r²SCAN run on intermetallic ZrNb₇ (R3̄m, no. 166) finished: electron occupation of the 4d subshell per zirconium atom = 3.1, DOS-weighted average of E − E_F over occupied Zr 4d states = -1.56 eV, electron occupation of the 4d subshell per niobium atom = 4.2, DOS-weighted average of E − E_F over occupied Nb 4d states = -1.61 eV
r²SCAN run on lanthanum pentaborate (P2₁/c, no. 14) finished: bulk modulus B_0 = 96 GPa
r²SCAN run on Fr2YbF6 (P-62m) finished: magnitude of the Yb spin magnetic moment with spin-orbit coupling = 1.10 μB
r²SCAN run on Ca₅AsN₅ (Pbcm, no. 57) finished: main component V_zz of the EFG tensor at As = -3.30 ×10²¹ V/m², (V_xx − V_yy)/V_zz at the As site = 0.43, modulus of the arsenic nuclear quadrupole coupling e²Qq/h = 24.8 MHz, highest-frequency As NQR line = 12.8 MHz
r²SCAN run on intermetallic BaAg₆Au₆ (Immm, no. 71) finished: density of states at the Fermi level = 0.25 per eV per atom
r²SCAN run on intermetallic Pd₄Pt₃Ga (C2/m, no. 12) finished: single-crystal elastic constant C46 = 2.9 GPa
r²SCAN run on intermetallic BaSr₃Zn₄ (P4/mmm, no. 123) finished: reflectivity for light of wavelength 450 nm = 64 %, reflectivity for light of wavelength 550 nm = 63 %, reflectivity for light of wavelength 633 nm = 62 %, reflectivity for light of wavelength 650 nm = 62 %
r²SCAN+rVV10 run on KHgAs (P63/mmc) finished: Hg 5d PDOS at E_F (states/eV/Hg atom) = 0.009, As 4s PDOS at E_F (states/eV/As atom) = 0.00, As 4p PDOS at E_F (states/eV/As atom) = 0.079
r²SCAN+rVV10 run on C22H20N6NiS4 (P-1) finished: E_f = 0.03 eV per atom
r²SCAN+rVV10 run on UCl₄F (I4/m, no. 87) finished: formation energy relative to the convex hull = 3 meV per atom, E_coh = 4.36 eV per atom, theoretical density = 4.04 g/cm3, ΔH_f (incl. SOC) = -2.357 eV per atom
r²SCAN run on intermetallic FePd₂Ag (R3m, no. 160) finished: absorptive part ε_2 of the interband dielectric function averaged from 800 to 2500 nm = 25
r²SCAN+U run on terbium iron garnet (Tb₃Fe₅O₁₂) finished: E_f = -2.60 eV per atom